DFT results

With DFT-r2SCAN, we obtain for Hf4Ta4Si9P3S4 (P4mm) an average volume per atom of 16 Å³/atom.

With r2SCAN+rVV10, we obtain for the calcium magnesium ruthenium silicide Ca3Mg2Ru2Si2 (No. 139) an average volume per atom of 24 Å³/atom.

Calculations on Zr2InCBi (No. 164) with r2SCAN+rVV10 yield an average volume per atom of 21 Å³/atom.

With DFT-r2SCAN, we obtain for the titanium iridium tin telluride Ti2Ir2SnTe (No. 115) an average volume per atom of 19 Å³/atom.